Crystal  Functional  Remark  Length of the breaking C-O bond in the transition state [Å]  Modulus of the imaginary harmonic frequency of the transition structure on a rigid slab [cm⁻¹]  net Bader charge of the adsorbate at the transition state [e]  ΔE$_{ZPE}$‡ for the forward reaction [eV]
fragmentation of adsorbed COOH into CO and OH adspecies on Si-terminated NbSi$_{2}$(10-12)  rev-vdW-DF2  the surface itself rearranges  1.68  239  -0.76  -0.08